First-principles data

formula, space group, system, method, remark, result
intermediate in the aqueous cleavage of the Si-O bond of Si(OSiH3)2(O⁻)-OSiH3 (a cluster model of SiO2 in an alkali) by HF2⁻, -, "3 further explicit waters, etchant at 1 mol/L, associative path; at this point: adduct", ωB97M-V/SMD//B3LYP-D4, continuum solvation is poor at so high a charge, Wiberg bond order between the central Si and the leaving O 0.66; IAO charge on the central Si atom 1.88 e; intrinsic atomic orbital (IAO) charge of the departing oxygen -1.02 e; Si-F Wiberg bond order (new bond) 0.46
cubic Y2O3, -, "Si–vacancy complex (Si_Y–V_O), charge state -1, at the Y site coordinated by 6 O at 2.25–2.33 Å", DFT (r2SCAN), -, q_Bader(Y) for one atom 4.2 Å from the defect center 2.20 e; q_Bader(O) for one atom 4.3 Å from the defect center -1.46 e; q_Bader(O) for one atom 4.7 Å from the defect center -1.48 e; q_Bader(Y) for one atom 5.0 Å from the defect center 2.19 e
Mg-doped wurtzite BeO with Mg on 16.7% of cation sites, -, "stress-free, one Be40Mg8O48 SQS, most favourable unconstrained ferroelectric reversal path identified in a cell of 48 f.u.", r2SCAN+rVV10, -, saddle-point volume per cation site 15.42 Å^3; axial ratio c/a at the transition state 1.633; computed bandgap (at the transition state) 6.51 eV
single Fe atom adsorbed on the bare (-111) surface of monoclinic HfO2, -, -, HSE06//r2SCAN+rVV10, "the same calculation in r2SCAN+rVV10 missed its lab check on barriers; the adatom is metastable, as it's lower once it enters or rearranges the surface; it may sink or react before it hops; functionals disagree on its spin", lowest hopping diffusion barrier 0.989 eV; second-lowest directional hopping barrier for surface diffusion 1.018 eV
rutile TiO2, P42/mnm, "Ag on Ti's site, charge -2, spin 1/2, about C2h symmetry, nucleus: Ti with 6 O at 1.87 to 2.05 Å, 3.49 Å from the atom with the most spin, mean of 2 alike", PBEsol on HSE06 geometries, hardly checked against measurements for such a metal, ⁴⁷Ti Fermi contact term a_iso 0.12 MHz; dipolar hyperfine constant T for ⁴⁷Ti (A∥ = a_iso + 2T) -0.51 MHz
amorphous Ga2O3, -, "Ga atom (bonded to 4 O at 1.85 to 1.89 Å), undefected host, quenched structure no. 5", LAK on r2SCAN geometries, "such values missed their lab check; a learned potential made the glass; the sign means little, as η is near 1", nuclear quadrupole coupling constant C_Q of ⁷¹Ga 17.3 MHz
a-InZnO (In:Zn = 5:1), -, "O atom (bonded to 4 In; 3.95 Å from the defect) at an O vacancy (charge +2; the missing O was bonded to 4 In; nearest metals In at 2.4 Å, In at 2.4 Å, In at 2.6 Å, In at 2.7 Å and In at 3.6 Å)", DFT (r2SCAN), "not checked against measurements; a learned potential made the glass; without the cell's charged background, about 0.2 eV higher per unit of positive charge; with the core hole its sign may differ", "initial-state O 1s core-level binding energy shift relative to the O average in the defect-free film -0.01 eV; O 1s BE shift (initial state only, same atom, defective minus pristine) -0.08 eV"
C, "Fd-3m, No. 227", "Mg–C complex (Mg_C–C_i), lowest-energy structure taken separately for each charge", DD-r2SCAN, -, "lowest diagonal component of the elastic dipole tensor in its principal axes, for charge state -1 and a Fermi level at the valence band edge (positive if it swells the crystal) 32.8 eV; median eigenvalue of Pij for q = -1 and EF = Ev (positive = lattice expansion) 46.0 eV; largest elastic dipole eigenvalue at charge -1, Fermi energy at the valence-band maximum (positive if the lattice expands) 91.7 eV"